According to r2SCAN+rVV10, NH$_{3}$ (one molecule) on hexagonal bilayer SiO$_{2}$ (free-standing, no defects) (in its well within the opening) has a longest N-H bond length in the molecule of 1.019 Å, a widening of the opening (mean in-plane move of the nearest atoms away from the guest) of 0.02 Å, a largest displacement of an atom of the sheet of 0.13 Å and a net spin moment of 0.00 μB.